Calculated properties

bare TiN(100) surface, Ti atom (in Cl3Ti; bonded to 3 Cl, and to N and Ti of the surface) of the adsorbed product of the step TiCl4 → TiCl3* + Cl*, coverage 0.86 per nm² | PBEsol ΔSCF on r²SCAN+rVV10 geometries (remark: its lab check passed, but had no case like this; not fully relaxed in its magnetic state; the product may have lower forms; less sure for a transition metal in a compound) | Ti 2p3/2 relative binding energy (substrate line set to zero): -0.51 eV